DFT results

- triclinic C$_{16}$H$_{12}$N$_{2}$O$_{6}$Zn (space group P$\bar{1}$): r2SCAN+rVV10 hole effective mass along a direction 15° from [110] 20 m₀, hole effective mass along a direction 18° from [1$\bar{1}$0] 26 m₀
- monoclinic MnNiAs$_{4}$ (space group P2/m): r²SCAN mean atomic volume 17.2 Å3/atom
- tetragonal CuMg$_{14}$ZnO$_{16}$ (space group P4/mmm): r²SCAN density-of-states mass of conduction electrons 5.0 m₀, effective conduction band density of states (300 K) 2.8e+20 cm^-3, energy separation to the next conduction band of the same spin 3.18 eV, effective hole mass 5.6 m₀, m$_{dh}$* 6.1 m₀, effective density of states at the valence band edge at 300 K 3.8e+20 cm^-3
- SrPdPt2Ge2 (space group P-3m1): r²SCAN electric field gradient V$_{zz}$ at Sr -2.43 ×10²¹ V/m², Sr-site field-gradient asymmetry parameter 0.00, magnitude of the Sr quadrupole coupling constant 18.0 MHz, maximum strontium nuclear quadrupole resonance (NQR) frequency 2.99 MHz, electric field gradient V$_{zz}$ at Pd 2.71 ×10²¹ V/m², Pd-site field-gradient asymmetry parameter 0.00